Q: What does DFT (LDA) give for Sb3GaSe4Te2 (Cm) (remark: doubtful: the gap is so narrow that the bands may be inverted)?
A: The mean electron effective mass is 0.30 m_e.

Task: estimate the hybrid DFT (HSE06) result for In2Al5As4P3 (R3m) (-1% (0001) biaxial strain).
Answer: calculated band gap 1.46 eV

Task: estimate the DFT (PBEsol) result for LiHfPdGa (F-43m) (on the lattice of LiTiPdGa).
Answer: lowest optical phonon at the zone centre (negative if imaginary) 189.3 cm⁻¹

Task: estimate the DFT (PBEsol) result for Li2Ba2ZrS5 (C2/m) (+1% biaxial strain in the (001) plane).
Answer: volume 22.8 Å³/atom

Task: estimate the hybrid DFT (HSE06) result for ZrRuRhGa (F-43m).
Answer: calculated band gap 0.00 eV

Q: What does PET-MAD-S 1.6 (machine-learned potential) give for Rh2Ni2Mg3In (Fmmm) (-3% biaxial strain in the (100) plane)?
A: The lowest optical phonon at the zone centre (negative if imaginary) is 41.36 cm⁻¹.

Task: estimate the PET-OMAD-S (machine-learned potential) result for Zr (Fm-3m).
Answer: elastic constant C11 77.03 GPa, elastic constant C12 82.62 GPa and elastic constant C44 31.80 GPa

Q: What does BEEF-vdW give for open-framework Si (Si24) (Cmcm) (-0.8% uniaxial strain along [010])?
A: The energy relative to the unstrained cell is 0.802 meV/atom and the uniaxial stress, positive in tension is -1.435 GPa.